Q: What does HSE06 give for GaBi$_3$O$_6$ (space group #36)?
A: The theoretical direct gap E$_g$^dir is 3.87 eV, the theoretical band gap including spin-orbit coupling is 3.01 eV and the theoretical smallest direct gap including spin–orbit coupling (SOC) is 3.14 eV.